Calculated properties

Formula, Symmetry, System, Theory, Remark, Result, measured
intermetallic Ni3Al4, "C2/m, no. 12", +2% [010] uniaxial strain, DFT (PBEsol), -, length of lattice vector a 11.33 Å; lattice constant b 3.918 Å; lattice constant c 4.694 Å; volumetric mass density 4.763 g cm⁻³; ⟨dNN⟩ 2.394 Å; distance from nickel to the closest atom in its first coordination shell 2.381 Å, -
AlIn5P4As2, "P3m1, no. 156", -, DFT (r2SCAN), -, length of lattice vector a 4.162 Å; lattice constant c 20.54 Å; volumetric mass density 4.714 g cm⁻³; ⟨dNN⟩ 2.524 Å; distance from aluminum to the closest atom in its first coordination shell 2.373 Å; longest Al bond length in the first coordination shell 2.519 Å, -
Sn3GeO4, "Cm, no. 8", -1% [001] uniaxial strain, rev-vdW-DF2, -, length of lattice vector a 5.380 Å; lattice constant b 5.374 Å; lattice constant c 9.366 Å; volumetric mass density 6.044 g cm⁻³; ⟨dNN⟩ 2.146 Å; distance from oxygen to the closest atom in its first coordination shell 2.006 Å, -
AuAlTi2O6 (gold aluminum titanium oxide), "Pmm2, no. 25", -, DFT (PBEsol), -, length of lattice vector a 3.352 Å; volumetric mass density 5.091 g cm⁻³; ⟨dNN⟩ 1.814 Å; distance from aluminum to the closest atom in its first coordination shell 1.744 Å; longest Al bond length in the first coordination shell 1.829 Å, -
TaWMo2P4 (tantalum tungsten molybdenum phosphide), "Pmm2, no. 25", -, DFT (r2SCAN), -, length of lattice vector a 3.250 Å; lattice constant b 6.443 Å; lattice constant c 5.645 Å; volumetric mass density 9.559 g cm⁻³; ⟨dNN⟩ 2.464 Å, -
Dy2Ni12As7, P-6, -, DFT (PBE), -, length of lattice vector a 9.343 Å; lattice constant c 3.835 Å, -
MoIr, R-3m, +4.5% biaxial strain in the (0001) plane, DFT (PBEsol), -, length of lattice vector a 2.855 Å; lattice constant c 13.24 Å; volumetric mass density 15.35 g cm⁻³; ⟨dNN⟩ 2.755 Å; distance from iridium to the closest atom in its first coordination shell 2.755 Å; longest Ir bond length in the first coordination shell 2.855 Å, -
trigonal Te, "P3121, no. 152", biaxially strained by +2.4% in the (0001) plane, PBE+D3(BJ), -, length of lattice vector a 4.419 Å; lattice constant c 5.858 Å; volumetric mass density 6.417 g cm⁻³; ⟨dNN⟩ 2.904 Å; distance from tellurium to the closest atom in its first coordination shell 2.904 Å; longest Te bond length in the first coordination shell 2.904 Å, "unstrained Te (hexagonal-rhombohedral, metallic, P3121): density 6.24 g/cm³; unstrained Te (trigonal (A8), P3121): a = 4.457, c = 5.927 Å"
Sc3Li2NaN3Cl3, "Cm, no. 8", -, DFT (PBEsol), -, length of lattice vector a 5.757 Å; lattice constant b 9.972 Å; lattice constant c 6.424 Å; volumetric mass density 3.020 g cm⁻³; ⟨dNN⟩ 2.281 Å; conventional unit cell angle β 107.4 °, -
rock-salt ZrN, "Fm-3m, no. 225", -, DFT (PBEsol), -, length of lattice vector a 4.552 Å; volumetric mass density 7.409 g cm⁻³; ⟨dNN⟩ 2.276 Å, "a = 4.567 Å (NaCl type), density 7.09 g/cm³ (fcc)"
Hf3SnSe8 (hafnium tin selenide), "P-3m1, no. 164", biaxially strained by +1.6% in the (0001) plane, PBE+D3(BJ), -, length of lattice vector a 7.656 Å; lattice constant c 5.993 Å; volumetric mass density 7.019 g cm⁻³; ⟨dNN⟩ 2.691 Å; distance from selenium to the closest atom in its first coordination shell 2.682 Å; longest Se bond length in the first coordination shell 2.747 Å, -
Li2ScNbRh4, R-3m, -, DFT (PBE), -, length of lattice vector a 4.376 Å; lattice constant c 21.33 Å; volumetric mass density 7.936 g cm⁻³; ⟨dNN⟩ 2.626 Å, -
NaLiVO2, Pm, -, DFT (PBE), -, length of lattice vector a 5.175 Å; lattice constant b 2.956 Å; lattice constant c 8.173 Å; volumetric mass density 2.998 g cm⁻³; ⟨dNN⟩ 2.075 Å; conventional unit cell angle β 90.38 °, -
Fe3Ni, Fm-3m, at 6 GPa, DFT (PBEsol), -, length of lattice vector a 5.570 Å; volumetric mass density 8.697 g cm⁻³; ⟨dNN⟩ 2.412 Å; distance from nickel to the closest atom in its first coordination shell 2.412 Å; longest Ni bond length in the first coordination shell 2.412 Å; relative change in volume ΔV/V0 -2.691 %, -
CdHgS2, Cm, -0.5% uniaxial strain along [100], DFT (r2SCAN), -, length of lattice vector a 15.35 Å; lattice constant b 4.194 Å; lattice constant c 7.230 Å; volumetric mass density 6.071 g cm⁻³; ⟨dNN⟩ 2.552 Å; distance from cadmium to the closest atom in its first coordination shell 2.547 Å, -
CaPdF6 (calcium palladium fluoride), "R-3, no. 148", -, DFT (PBE), doubtful, length of lattice vector a 5.468 Å, "a = 5.19, c = 14.59 Å (LiSbF6 type)"